the study of a defect in HSE06 (with r²SCAN+rVV10's lattice and size correction) predicts that an interstitial H atom in Ag2HgGeTeSe3 [Cm, no. 8] has a formation energy of interstitial H⁺ at the valence band maximum (HSE06, relative to H2 gas) of 0.85 eV.
the study of a defect in HSE06 (with r²SCAN+rVV10's lattice and size correction) gives an interstitial H atom in ordered Mg0.25Hg0.75Se [P-43m, no. 215] a formation energy of interstitial H⁺ at the valence band maximum (HSE06, relative to H2 gas) of 0.35 eV.
the study of a defect in HSE06 (with r²SCAN's lattice and size correction) predicts that interstitial H in bixbyite In2O3 [Ia-3] has a formation energy of interstitial H⁺ at the valence band maximum (HSE06, relative to H2 gas) of -1.90 eV.
the study of a defect in HSE06 (with r²SCAN's lattice and size correction) predicts that an interstitial H atom in AgCuHgGeTe4 [I-4, no. 82] has a formation energy of interstitial H⁺ at the valence band maximum (HSE06, relative to H2 gas) of 1.24 eV.
the study of a defect in HSE06 (with r²SCAN's lattice and size correction) predicts that an interstitial H atom in ordered Hg0.75Cd0.25Se [Pmn21, no. 31] has a formation energy of interstitial H⁺ at the valence band maximum (HSE06, relative to H2 gas) of 0.46 eV.
the study of a defect in HSE06 (with r²SCAN's lattice and size correction) gives an interstitial H atom in ordered Ga0.5Al0.5Sb0.5As0.5 [R3m, no. 160] a formation energy of interstitial H⁺ at the valence band maximum (HSE06, relative to H2 gas) of 1.28 eV.
the study of a defect in HSE06 (with r²SCAN+rVV10's lattice and size correction) gives an interstitial H atom in K3InSb2 [Ibam, no. 72] a formation energy of interstitial H⁺ at the valence band maximum (HSE06, relative to H2 gas) of 0.48 eV.
the study of a defect in HSE06 (with r²SCAN+rVV10's lattice and size correction) predicts that interstitial H in HgCdTeS [R3m] has a formation energy of interstitial H⁺ at the valence band maximum (HSE06, relative to H2 gas) of 0.82 eV.